1. α-cristobalite SiO2(101) with 4.9 single silanols per nm², band of the O-H stretch of weakly hydrogen-bonded OH bonded to Al and Si (one mode per cell) at the reacting site before the step Al-O-H* + Hf(NMe2)4 → Al-O-Hf(NMe2)3* + HNMe2 (earlier: AlMe3 monomer binds at O-H and loses Me as CH4, then H2O replaces the grafted group's Me with OH, releasing CH4 (twice)), 1.6 nm² cell: r²SCAN+rVV10 mean internuclear distance r of the bonds taking part in the stretch 0.976 Å, k∥ (Cartesian, interatomic, along the bond) 43.8 eV/Å², H···O hydrogen bond distance 2.33 Å